Computed values

Ca4Ag2ZnGa (R-3m) by r2SCAN -> stiffness matrix element C11 78.6 GPa, stiffness matrix element C12 23.8 GPa, stiffness matrix element C13 19.0 GPa, stiffness matrix element C33 82.4 GPa, stiffness matrix element C44 21.7 GPa, stiffness matrix element C14 -6.5 GPa
Ga2VTi3N2 (P3m1) by r2SCAN -> stiffness matrix element C11 325 GPa, stiffness matrix element C12 80.5 GPa, stiffness matrix element C13 102 GPa, stiffness matrix element C33 312 GPa, stiffness matrix element C44 134 GPa, stiffness matrix element C14 2.9 GPa
Ru5Zr2Si3 (Cmc21) by r2SCAN -> stiffness matrix element C55 112 GPa, stiffness matrix element C66 115 GPa
Al2Ni3Ta (P4/mmm) by r2SCAN -> stiffness matrix element C11 234 GPa, stiffness matrix element C12 186 GPa, stiffness matrix element C13 162 GPa, stiffness matrix element C33 265 GPa, stiffness matrix element C44 131 GPa, stiffness matrix element C66 106 GPa
BaMg2In2 (P4/nmm) by r2SCAN -> stiffness matrix element C11 59.8 GPa, stiffness matrix element C12 14.8 GPa, stiffness matrix element C13 27.7 GPa, stiffness matrix element C33 54.6 GPa, stiffness matrix element C44 21.1 GPa, stiffness matrix element C66 19.2 GPa
MgRu3Si2 (P4/mmm) by r2SCAN -> stiffness matrix element C11 381 GPa, stiffness matrix element C12 147 GPa, stiffness matrix element C13 115 GPa, stiffness matrix element C33 292 GPa, stiffness matrix element C44 93.6 GPa, stiffness matrix element C66 102 GPa
C26H20Mn2N4O12P2 (P-1) by r2SCAN+rVV10 -> stiffness matrix element C11 23.1 GPa, stiffness matrix element C12 10.8 GPa, stiffness matrix element C13 18.6 GPa, stiffness matrix element C22 35.9 GPa, stiffness matrix element C23 12.9 GPa, stiffness matrix element C33 43.2 GPa
Ir3Rh3La2B4 (P2/m) by r2SCAN -> stiffness matrix element C11 403 GPa, stiffness matrix element C12 186 GPa, stiffness matrix element C13 113 GPa, stiffness matrix element C22 249 GPa, stiffness matrix element C23 191 GPa, stiffness matrix element C33 421 GPa
Na5P3O10·6H2O (P-1) by r2SCAN+rVV10 -> stiffness matrix element C11 61.3 GPa, stiffness matrix element C12 23.9 GPa, stiffness matrix element C13 36.8 GPa, stiffness matrix element C22 56.8 GPa, stiffness matrix element C23 24.3 GPa, stiffness matrix element C33 63.5 GPa
NdCo2Al8 (Pbam) by r2SCAN -> stiffness matrix element C44 91.4 GPa, stiffness matrix element C55 86.3 GPa, stiffness matrix element C66 74.7 GPa
C6H8F5NS (P-1) by r2SCAN+rVV10 -> stiffness matrix element C45 0.7 GPa, stiffness matrix element C46 -1.0 GPa, stiffness matrix element C56 -3.3 GPa
BiSbTeSe2 (R3m) by r2SCAN+rVV10 -> stiffness matrix element C11 84.7 GPa, stiffness matrix element C12 22.8 GPa, stiffness matrix element C13 19.4 GPa, stiffness matrix element C33 35.9 GPa, stiffness matrix element C44 18.4 GPa, stiffness matrix element C14 -9.5 GPa
PdAg2SrF6 (P21/c) by r2SCAN -> stiffness matrix element C46 3.7 GPa
Cu7Ag (P-1) by r2SCAN -> stiffness matrix element C24 -9.5 GPa, stiffness matrix element C25 -6.2 GPa, stiffness matrix element C26 -27.7 GPa, stiffness matrix element C34 19.0 GPa, stiffness matrix element C35 -13.6 GPa, stiffness matrix element C36 14.6 GPa
Cr3O8 (C2/m) by r2SCAN+U+rVV10 -> stiffness matrix element C46 -24.8 GPa
ZnMnCr (Imm2) by r2SCAN -> stiffness matrix element C44 101 GPa, stiffness matrix element C55 83.7 GPa, stiffness matrix element C66 113 GPa
PtNiCrV (Pmmm) by r2SCAN -> stiffness matrix element C44 154 GPa, stiffness matrix element C55 145 GPa, stiffness matrix element C66 145 GPa
Sn2IrSc (Cmcm) by r2SCAN -> stiffness matrix element C11 172 GPa, stiffness matrix element C12 74.9 GPa, stiffness matrix element C13 119 GPa, stiffness matrix element C22 201 GPa, stiffness matrix element C23 91.8 GPa, stiffness matrix element C33 145 GPa
Sm3Rh2 (R-3) by r2SCAN -> stiffness matrix element C11 101 GPa, stiffness matrix element C12 59.1 GPa, stiffness matrix element C13 58.6 GPa, stiffness matrix element C33 88.4 GPa, stiffness matrix element C44 20.1 GPa, stiffness matrix element C14 -2.7 GPa
Bi2Ti8Te (C2/m) by r2SCAN -> stiffness matrix element C11 182 GPa, stiffness matrix element C12 63.0 GPa, stiffness matrix element C13 51.1 GPa, stiffness matrix element C22 192 GPa, stiffness matrix element C23 75.8 GPa, stiffness matrix element C33 164 GPa
TlCo3O6 (C2/m) by r2SCAN+U -> stiffness matrix element C44 32.8 GPa, stiffness matrix element C55 38.5 GPa, stiffness matrix element C66 117 GPa, stiffness matrix element C15 -4.2 GPa, stiffness matrix element C25 12.6 GPa, stiffness matrix element C35 7.5 GPa
AgAs3O8 (C2/m) by r2SCAN -> stiffness matrix element C46 -23.1 GPa
C7H7N3O2S (P-1) by r2SCAN+rVV10 -> stiffness matrix element C24 0.3 GPa, stiffness matrix element C25 0.8 GPa, stiffness matrix element C26 8.6 GPa, stiffness matrix element C34 -0.1 GPa, stiffness matrix element C35 -2.4 GPa, stiffness matrix element C36 1.2 GPa
AuNb2Ta6 (C2/m) by r2SCAN -> stiffness matrix element C44 53.6 GPa, stiffness matrix element C55 49.5 GPa, stiffness matrix element C66 61.3 GPa, stiffness matrix element C15 0.8 GPa, stiffness matrix element C25 -13.1 GPa, stiffness matrix element C35 6.5 GPa